AlCuNbRu (Pmmm), +0.8% biaxial strain parallel to (001) | PBEsol (remark: doubtful) | average in-plane stress (tensile positive): 3.295 GPa
N2TaW (P-6m2) | PBEsol | density of states N(E) averaged over approximately EF ± 0.2 eV: 0.395 states/eV per atom | mean magnitude of the group velocity on the Fermi surface: 5.825 10⁵ m/s
2H-SiC (P63mc) | GFN1-xTB (tight binding) | theoretical energy band gap: 2.68 eV [experimental value: band gap 3.35 eV (2H, indirect)]
PtCoNiPdSi8 (R3m) | PBE | cell volume per atom: 14.7 Å^3/atom
CdMg2Se6Zn3 (P3m1), +0.5% biaxial strain parallel to (11-20) | PBEsol | hole effective mass (harmonic mean over directions): 0.377 mₑ | strain energy Es: 0.277 meV/atom | average in-plane stress (tensile positive): 0.444 GPa
Pt3NiSi4 (Pm), +1% biaxial strain in the (001) plane | PET-OMAD-S (machine-learned potential) | cell volume per atom: 14.3 Å^3/atom
Pb2HfSnO6 (P4/mmm) | r2SCAN (remark: doubtful: it includes the strain energy of another functional's geometry) | formation energy from the elements: -2.24 eV atom⁻¹
ClO8Pb2Se2V (P2_1) | PBEsol | electron effective mass m*: 2.07 mₑ
1T-SnSe2 (P-3m1), +1% uniaxial strain along [1-100] | LDA (remark: doubtful: the gap is so narrow that the bands may be crossed or inverted) | theoretical lowest direct bandgap: 0.540 eV [experimental value: unstrained SnSe2 (CdI2 type (C6), P-3m1): smallest direct gap 1.62 eV (direct transition, optical absorption)]
dicalcium germanide (Ca2Ge) (Fm-3m) | PBE (remark: doubtful) | average high-frequency dielectric constant: 12.41
YLuSi2O7 (C2) | PBE | theoretical lowest direct bandgap: 4.780 eV
vanadium dioxide (VO2) (Fm-3m) | PBE (remark: doubtful) | energy difference ΔE with respect to the I4/m phase: 275.9 meV/atom